Computed values

- monoclinic ordered Cd0.25Zn0.75O (Cm): DFT (r2SCAN) ⟨d⟩ from the Cd site to its 4 NNs 2.166 Å
- SrAg4CdO4 (C2): DFT (PBE) ⟨d⟩ from the Cd site to its 4 NNs 2.237 Å
- monoclinic Cd3GeO4 (Cm): r2SCAN+rVV10 ⟨d⟩ from the Cd site to its 4 NNs 2.305 Å
- CdSn2O3 (P21/m): DFT (PBEsol) ⟨d⟩ from the Cd site to its 4 NNs 2.252 Å
- SnCdSi2O6 (C2/c): DFT (r2SCAN) ⟨d⟩ from the Cd site to its 4 NNs 2.269 Å